When the Nb(Sn)-Zn(Sn) complex in rutile tin(IV) oxide (P4₂/mnm, #136) (charge +1, spin 1, about C1 symmetry, nucleus: Sn with 6 O at 2.02 to 2.21 Å, 3.69 Å from the atom with the most spin) is calculated with r²SCAN on HSE06 geometries (remark: the isotropic part lacks core polarization), the a_iso(¹¹⁹Sn) is 64.2 MHz and the anisotropic ¹¹⁹Sn hyperfine coupling constant b (A∥ = a + 2b) is 3.08 MHz.